Computed values

With r2SCAN, we obtain for Rb$_2$AuGaH$_6$ (Cm, #8) an effective mass of holes at 10° to the ab-plane normal of 1.0 m_e, a hole eff. mass (10° from a) of 2.5 m_e and a b-axis hole mass m$_h$,b of 3.5 m_e.
With r2SCAN, we obtain for CuSbOS (Pbcm) a b-axis hole mass m$_h$,b of 1.6 m_e, a hole effective mass along the c axis of 3.1 m_e and an effective hole mass parallel to a of 7.6 m_e.
Calculations on Ga2TeSeS (Cc) with r2SCAN+rVV10 yield a m*$_h$ (4° off [10−1]) of 0.43 m_e, a m*$_h$ (23° off [101]) of 1.6 m_e and a b-axis hole mass m$_h$,b of 3.1 m_e.
Calculations on Cs2HfI2Br4 (I4/mmm) with r2SCAN+rVV10 yield a m$_h$* (ab plane) of 1.9 m_e and a hole effective mass along the c axis of 0.78 m_e.